{"formula": "ZnNi6Mn", "sg": "P-6m2", "case": "neutral H interstitial (H_i), 24-atom cell, from the pure elements", "xc": "DFT (PBEsol)", "formation enthalpy [eV]": -0.27}
{"formula": "Hf3S2SeTe3", "sg": "Cm", "case": "neutral Hf vacancy (next to 3 S, 2 Se and 1 Te), 27-atom cell, from the pure elements", "xc": "PET-OMAD-S (machine-learned potential)", "remark": "doubtful: it includes the strain energy of another functional's geometry", "formation enthalpy [eV]": 5.22}
{"formula": "ordered Ga0.625Al0.375Sb", "sg": "Amm2", "case": "neutral Ga vacancy (V_Ga) (site 2 of 3), 32-atom cell, from the pure elements", "xc": "DFT-LDA", "remark": "doubtful", "formation enthalpy [eV]": 2.20}
{"formula": "SnIn3Ag10Sb2", "sg": "Pm", "case": "neutral O interstitial (O_i), 32-atom cell, from the pure elements", "xc": "DFT (r2SCAN)", "formation enthalpy [eV]": -1.10}
{"formula": "Sn3GeSSe7", "sg": "P3m1", "case": "neutral Se vacancy (V_Se) (site 3 of 7), 48-atom cell, from the pure elements", "xc": "HSE06+D3(BJ)", "remark": "doubtful: it includes the strain energy of another functional's geometry", "formation enthalpy [eV]": 1.27}
{"formula": "Al3Ga3ScN7", "sg": "Cm", "case": "neutral N vacancy (V_N) (site 5 of 7), 42-atom cell, from the pure elements", "xc": "DFT (r2SCAN)", "formation enthalpy [eV]": 4.26}
{"formula": "Pd12Mo", "sg": "Im-3", "case": "neutral Pd vacancy (V_Pd), 26-atom cell, Pd-rich", "xc": "hybrid DFT (HSE06)", "remark": "doubtful: it includes the strain energy of another functional's geometry", "formation enthalpy [eV]": 1.39}
{"formula": "Sc2Y2O", "sg": "P4/mmm", "case": "neutral Sc vacancy (V_Sc) (12-fold site), 30-atom cell, from the pure elements", "xc": "DFT (PBEsol)", "formation enthalpy [eV]": 1.70}